MnWO3F3 (P1) / r2SCAN+U / shear modulus: 42.5 GPa / Young's modulus: 90 GPa
FeN (F-43m) / r²SCAN / shear modulus: 61 GPa / Young's modulus: 163 GPa
LiI (P6_3mc) / GGA-PBE / shear modulus: 5.2 GPa / Young's modulus: 14 GPa; vs observed: LiI (NaCl structure, Fm-3m): shear modulus = 10.89 GPa (polycrystal, 298 K, Voigt-Reuss-Hill average of single-crystal constants, from single-crystal elastic constants), Young's modulus = 27.45 GPa (polycrystal, 298 K, Voigt-Reuss-Hill average of single-crystal constants, from single-crystal elastic constants)
kyawthuite (BiSbO4) (C2/c) / r²SCAN / shear modulus: 64 GPa / Young's modulus: 159 GPa
ScCoBe (Cmcm) / r²SCAN / shear modulus: 54 GPa / Young's modulus: 140 GPa
TaMoN2 (P-6m2) / r²SCAN / shear modulus: 196 GPa / Young's modulus: 498 GPa
LaNd2Ta3O12 (Cmc21) / r2SCAN+rVV10 / shear modulus: 71 GPa / Young's modulus: 182 GPa
Ni5Fe4S8 (F-43m) / r²SCAN / shear modulus: 34 GPa / Young's modulus: 90 GPa